Calculated properties

## aqueous conversion of [Hf(C6H5O3)(OH)(H2O)4]²⁺ (pentagonal bipyramidal, singlet, ligand bound by 1 carbonyl O and 1 phenolic O) to [Hf(C6H5O3)(OH)(H2O)5]²⁺ (dodecahedral, singlet, ligand bound by 1 carbonyl O and 1 phenolic O), balanced by liquid water; ligand, in any protonation state: maltolate
ωB97M-V/SMD//B3LYP-D4 with 12 explicit outer waters and a learned potential's vibrations results
remark: not checked against measurements; unsure by about 10 kJ/mol
standard free energy change ΔG° at 25 °C: 19.0 kJ/mol

## rearranged form of amorphous Si3N4 with F and NH, one impact of a neutral 50 eV Ar atom, incident at 30° from the normal, on a line that passes 0.63 Å from N 1.0 Å below the top and 1.27 Å from H 0.8 Å below the top, slab at 0 K, at the moment of the greatest force on the projectile
DFT-r2SCAN results
remark: not checked against measurements; one trajectory, not a mean; a learned potential made the glass
potential energy referenced to the undisturbed surface and a distant projectile: 13.98 eV

## adsorbed SiH4 on Si-terminated NiSi2(111) carrying 13.0 pre-adsorbed Ni per nm², 1.15 nm² of surface per periodic cell
r2SCAN+rVV10//rev-vdW-DF2 results
remark: the same calculation in rev-vdW-DF2 missed its lab check on clean surfaces; it binds differently on the clean surface
coverage-induced change in adsorption energy from the clean surface (positive if weaker): -1.71 eV

## Mo((CH3)3CN)2(N(CH3)2)2 adsorbed on Mo(110) precovered with 2.3 (CH3)3CN per nm², 1.75 nm² of surface per periodic cell
r2SCAN+rVV10//rev-vdW-DF2 results
remark: a rough estimate, and no saddle; the path's top lies elsewhere
E_pen through the adlayer (relative to the gas phase): 0.10 eV

## amorphous Si2N2O surface with 1.7 NH2/nm², 3.4 OH/nm² and 3.4 NH/nm², etch step (*N)(*O)2SiF + HCl(g) → (*N)(*O)SiClF + *OH (HCl breaking the Si-O back bond), at the Si initially bonded to F (1.59 Å), O (1.62 Å), O (1.62 Å) and N (1.70 Å), breaking its 1.62 Å bond, 1.18 nm² cell
RPBE//r2SCAN+rVV10 results
remark: not checked against measurements; a proton is already shared or passed in the adsorbed state; one patch of a glass that a learned potential made; one site of one small amorphous model; the surface is metastable, as it has a lower form
adsorption energy of the pre-reaction complex (negative if exothermic): -0.32 eV

## Al(CH3)2Cl_ads → Al(CH3)Cl_ads + CH3_ads on the Al/Rh-terminated (110) face of RhAl (areal density of preadsorbed Rh = 15.8 nm⁻²), 1.01 nm² of surface per periodic cell
harmonic transition-state theory on r2SCAN+rVV10//rev-vdW-DF2 results
remark: the same calculation in rev-vdW-DF2 missed its lab check on clean surfaces' barriers; an adsorbed state may be short-lived; it may split as it lands; no saddle, as the path falls straight to the products; may be too fast, as any rise to the separated fragments isn't counted
base-10 logarithm of the forward reaction rate constant in s⁻¹ at 200 °C: 12.7
base-10 logarithm of the forward reaction rate constant in s⁻¹ at 300 °C: 12.6
base-10 logarithm of the forward reaction rate constant in s⁻¹ at 400 °C: 12.5

## reaction Rh(MeCp)(chd)* → Rh(MeCp)* + chd* on Rh(100), chd: 1,3-cyclohexadiene
harmonic transition-state theory on rev-vdW-DF2 results
remark: this method missed its lab check on barriers; a ligand is bound by another atom than usual; an adsorbate's ring lies on the surface, and has nearly left its metal; the path may rise further; only an estimate, as no saddle converged
log₁₀(k_−1/s⁻¹), reverse step, per site with θ = 1 for each reacting adsorbate, T = 300 °C: -15.9

## Al(N(CH3)2)3 adsorbed on Al/Sc-terminated Al3Sc(111) precovered with 7.9 Br per nm², 2.03 nm² of surface per periodic cell
r2SCAN+rVV10//rev-vdW-DF2 results
remark: the same calculation in rev-vdW-DF2 missed its lab check on clean surfaces; it binds differently on the clean surface
coverage-induced change in adsorption energy from the clean surface (positive if weaker): 1.36 eV